First-principles data

| Compound | System | Method | Remark | Adatom binding energy Eb, free-atom reference (positive = bound) [eV] |
|---|---|---|---|---|
| single Mg adatom on Ru(0001), with a quarter layer of O in hcp hollows (2×2) | unreacted with the surface | PBEsol | the same calculation in r2SCAN+rVV10 missed its lab check | 2.36 |